Formula	System	Method	Remark	Calculated undoped host band gap [eV]
Ge-substituted GaP (F-43m, 1.56% Ge occupancy on the P site, 3.9×10²⁰ cm⁻³)	periodic charge-neutral doping, pristine r2SCAN lattice constants, SOC not included	LAK on r2SCAN geometries	not checked against measurements	2.251
β-Ga2O3 (C2/m) with Tl on 1.67% of the Ga sites (6.3×10²⁰ cm⁻³)	periodic array of neutral dopants, site beside 6 O, at the undoped r2SCAN lattice, site symmetry m, no spin-orbit coupling	TASK on r2SCAN geometries	not checked against measurements	4.060
AlN (space group P63mc) doped with 1.3×10²¹ cm⁻³ Si (2.78% of the Al sublattice)	periodic array of neutral dopants, undoped r2SCAN lattice, site symmetry m, no SOC	HSE06 on r2SCAN geometries	not checked against measurements	5.582
Si₃Ge (space group P-4m2) in which Ga replaces 0.521% of the Si atoms (1.9×10²⁰ cm⁻³)	ordered (non-random) alloy, ordered array of neutral dopants, site adjacent to 2 Si and 2 Ge atoms, undoped-host r2SCAN cell, site point group C2v, SOC off	r²SCAN	not checked against measurements	0.553
GaN (space group P63mc) doped with 1.2×10²¹ cm⁻³ Zr (2.78% of the Ga sublattice)	periodic charge-neutral doping, pristine r2SCAN lattice constants, SOC not included	LAK on r2SCAN geometries	not checked against measurements	2.704